DFT results

* monoclinic Bi1 O6 Sb1 Sr2 in C2/m, monoclinic: r²SCAN hole effective mass along the b axis 0.73 m₀, hole effective mass at 3° from the c axis 0.83 m₀, effective hole mass along a direction tilted 3° from the normal to the b–c plane 5.8 m₀
* rhombohedral Co2 Ni3 Pt1 in R-3m, rhombohedral: r²SCAN (remark: metallic, and in good metals electrons carry most of the heat) bulk-to-shear modulus ratio 2.60, longitudinal sound velocity 5.33 km s⁻¹, transverse acoustic velocity 2.68 km s⁻¹, average sound velocity 3.01 km s⁻¹, Debye temperature 397 K, minimum lattice thermal conductivity κ_min 1.2 W/m·K